Simulation summary

With r²SCAN on r²SCAN+rVV10 geometries, we obtain for an N atom (bonded to 2 C and Si, and to Co of the surface; one of 2 alike) of intact adsorbed SiMe2(NMe2)2 on bare Co(0001) (coverage 1.19 per nm²) a Bader charge of N (ground state) of -1.46 e.
With r²SCAN on r²SCAN+rVV10 geometries, we obtain for an N atom (in C6H18N3Zr; bonded to 2 C and Zr; one of 3 alike) of the adsorbed product of the step Si-H* + Zr(NMe2)4 → Si-Zr(NMe2)3* + HNMe2 on H-terminated Si(100)-(2×1) (one H per dimer atom) (adsorbed at a surface density of 0.85 × 10¹⁴ per cm²) (remark: the product may have lower forms) a Bader charge of N (ground state) of -1.30 e, a Bader charge of N (with the core hole, counting its charge) of -1.20 e and an adsorbate's gain of Bader electrons with the core hole (which overstates the charge transfer) of 0.21.
Calculations on the O interstitial neighboring the O interstitial in beta-Si3N4 (net charge -2, at the N lattice position having 3 Si atoms 1.73 to 1.74 Å away) with r2SCAN yield a Bader charge of N (mean over 2 atoms 3.0 Å from the defect's centre) of -2.28 e, a Bader charge of N (mean over 2 atoms 3.1 Å from the defect's centre) of -2.29 e, a Bader charge of Si (one atom 3.1 Å from the defect's centre) of 3.09 e, a Bader charge of N (one atom 3.4 Å from the defect's centre) of -2.30 e, a Bader charge of Si (one atom 3.6 Å from the defect's centre) of 3.08 e and a Bader charge of Si (one atom 4.5 Å from the defect's centre) of 3.09 e.
Calculations on a surface N atom (bonded to 5 Ti, and to Hf of the adsorbate; 0.1 Å above the adsorbate-free surface's top heavy atom) beside intact adsorbed HfCl4 on pristine TiN(100) (adsorbed at a surface density of 0.86 × 10¹⁴ per cm²) with r²SCAN on r²SCAN+rVV10 geometries yield a Bader charge of N (ground state) of -1.85 e and a Bader charge of N (with the core hole, counting its charge) of -1.53 e.
With r2SCAN, we obtain for an As-for-N substitution neighboring a Ga self-interstitial in wurtzite GaN (space group P6_3mc) (charge +1, atom: N with 4 Ga at 1.97 Å, 2.8 Å from the defect) a Bader charge of N (ground state) of -1.62 e and a change in the Bader charge of N (from the perfect crystal) of -0.01 e.
Calculations on the N interstitial in monoclinic HfO2 (charge -1, on the O site with 3 Hf at 2.04 to 2.14 Å, atom: N with 1 O at 1.51 Å and 3 Hf at 2.09 to 2.15 Å, part of the defect) with r2SCAN yield a Bader charge of N (ground state) of -0.90 e.
With r2SCAN, we obtain for the H interstitial in wurtzite AlN (q = +1) a Bader charge of N (one atom 1.0 Å from the defect's centre) of -1.95 e, a Bader charge of Al (one atom 2.0 Å from the defect's centre) of 2.38 e, a Bader charge of Al (mean over 3 atoms 2.3 Å from the defect's centre) of 2.40 e, a Bader charge of N (one atom 2.5 Å from the defect's centre) of -2.38 e, a Bader charge of N (mean over 2 atoms 2.6 Å from the defect's centre) of -2.38 e and a Bader charge of N (mean over 6 atoms 3.2 Å from the defect's centre) of -2.40 e.
With r²SCAN on r²SCAN+rVV10 geometries, we obtain for an N atom (in C4H12NSi; bonded to H, C and Si; accepting an H bond from O) of the adsorbed product of the step O-H* + SiH2(NHtBu)2 → O-SiH2(NHtBu)* + tBuNH2 on hydroxylated α-Al2O3(0001) slab carrying 15.3 bridging OH groups per square nanometer of surface (adsorbed at a surface density of 0.73 × 10¹⁴ per cm²) (remark: the product may have lower forms) a Bader charge of N (ground state) of -1.57 e, a Bader charge of N (with the core hole, counting its charge) of -1.38 e and an adsorbate's gain of Bader electrons with the core hole (which overstates the charge transfer) of 0.14.